First-principles data

| Crystal | Space group | System | Functional | Frequency below which phonons contribute 50% of κ_L in 100 nm grains [1/cm] | Frequency below which phonons contribute 90% of κ_L in 100 nm grains [1/cm] |
|---|---|---|---|---|---|
| WMoTeSeS2 | P3m1 | at 300 K | r2SCAN+rVV10 | 99 | 153 |
| ZnGa2Te3S | P1 | at 300 K | r2SCAN+rVV10 | 45 | 78 |
| Ir2FeSr6O12 | C2/m | at a temperature of 300 K | r2SCAN+U | 66 | 210 |
| ZnTeO4 | C2/c | at a temperature of 600 K | r2SCAN | 68 | 291 |
| barium hexathiodiphosphate(IV) | P21/c | at a temperature of 300 K | r2SCAN+rVV10 | 35 | 81 |
| CoMg2F6 | R3 | at a temperature of 300 K | r2SCAN+U | 82 | 221 |
| Pb2SrO2Se | P21/m | at a temperature of 600 K | r2SCAN | 46 | 454 |
| erbium orthotantalate | P2/c | at a temperature of 300 K | r2SCAN | 86 | 368 |
| KBOC | R3m | at a temperature of 300 K | r2SCAN | 88 | 567 |
| In6TeO12 | R-3 | at 300 K | r2SCAN | 66 | 199 |
| ZnSiP | C2/m | at a temperature of 600 K | r2SCAN | 132 | 288 |
| Au2BaGeSe3S | P1 | at a temperature of 300 K | r2SCAN+rVV10 | 27 | 69 |
| stillwellite-type PrGeBO5 | P31 | at a temperature of 300 K | r2SCAN | 70 | 433 |
| IrInO4 | P2/c | at a temperature of 300 K | r2SCAN | 86 | 202 |
| Sc2Ba3O5Te | P4/mmm | at a temperature of 600 K | r2SCAN | 82 | 338 |
| Ca3SeS2 | P-3m1 | at a temperature of 600 K | r2SCAN | 106 | 193 |